Calculated properties

With r2SCAN, we obtain for a gallium atom occupying a carbon lattice site in 4H-SiC [P63mc] (lattice site of multiplicity 2 and Wyckoff letter b, bonded to 4 Si, bond lengths averaging 1.88 Å) a distance from the Ga atom to its nearest neighbour, Si (charge +3) of 2.23 Å, a displacement of the Ga atom from the lattice site (charge +3) of 0.06 Å, a distance from the Ga atom to its nearest neighbour, Si (charge 0) of 2.15 Å, a displacement of the Ga atom from the lattice site (charge 0) of 0.04 Å, a distance from the Ga atom to its nearest neighbour, Si (charge -1) of 2.13 Å and a displacement of the Ga atom from the lattice site (charge -1) of 0.00 Å.